DFT results

We ran r²SCAN on a single palladium impurity atom in cubic Co8Mn3Si5 (Pm-3m, no. 221) and found that its heat of solution of Pd on Co's site is 0.00 eV, its heat of solution of Pd on Co's site at saturation is 0.83 eV and its change of volume by one atom of Pd on Co's site is 7.6 Å³.